compound & symmetry & system & functional & remark & mean distance from N to 3 Ge neighbours (for the defect's N, 64-site cell, one k-point) [Å] & bond length F-Ge (at the defect, 64-site cell, one k-point) [Å] \\
\hline
diamond-cubic germanium & Fd-3m, No. 227 & fluorine interstitial complexed with a substitutional nitrogen impurity (F$_{i}$–N$_{Ge}$), experimental lattice constant, charge state 0, C1 symmetry (close to Cs) & DFT (PBEsol) & the structure may be metastable in r2SCAN & 1.949 & 1.805 \\